First-principles data

With PBE, we obtain for Ta2HfC2Si in P-3m1, no. 164 (at a pressure of 2.5 GPa) a density of electronic states g(E) within roughly 0.2 eV on either side of the Fermi level of 0.585 states/eV per atom.
With PBEsol, we obtain for HfOS in P213, no. 198 ((001) in-plane biaxial strain of +1.5%, no out-of-plane cell relaxation) an electron effective mass of 0.91 m_0.
Calculations on a two-dimensional (2D) nanosheet of ordered W0.5Mo0.5Te2 (biaxial in-plane strain ε = +0.8%) with HSE06@PBE yield a theoretical energy gap of 1.61 eV.
Calculations on TiSi in Cmmm (at 5 GPa) with PBEsol yield a density of electronic states g(E) within roughly 0.2 eV on either side of the Fermi level of 0.509 states/eV per atom.